First-principles data

transition state for formation of Hf(SiHCl₂)I₃ and HI from HfI₄ and SiH₂Cl₂ by homogeneous vapor-phase silylation, singlet path / ωB97X-D3(BJ) / Hf-I distance (breaking bond) 2.99 Å / Hf-I Mayer bond order (breaking bond) 0.49 / H-Si distance (breaking bond) 2.27 Å / H-Si Mayer bond order (breaking bond) 0.08 / Hf-Si distance (forming bond) 2.71 Å / Hf-Si Mayer bond order (forming bond) 0.69